First-principles data

| Formula | Symmetry | Case | measured | Theory | Result |
|---|---|---|---|---|---|
| MoSbF6 | R-3 | - | - | PBEsol | volume per atom 16.2 Å^3/atom |
| platinum monoboride | I4/mmm | - | PtB (hexagonal, P63/mmc): density 17.25 g/cm³ (theoretical density from lattice) | r2SCAN | lattice parameter a 3.819 Å; unit-cell edge length c 7.518 Å; density ρ 12.47 g/cm^3; ⟨d$_{NN}$⟩ 1.937 Å; minimum distance from B to its nearest neighbors 1.707 Å; maximum first-shell B–neighbour separation r$_{max}$ 1.707 Å |
| VPt3S8 | C2/m | - | - | r2SCAN+rVV10 | formation energy from the elements -0.62 eV atom⁻¹ |
| Ga$_3$AlO$_6$ | R3 | +3% biaxial strain in the (0001) plane, other dimensions held | - | LDA | average electron effective mass 0.24 m₀ |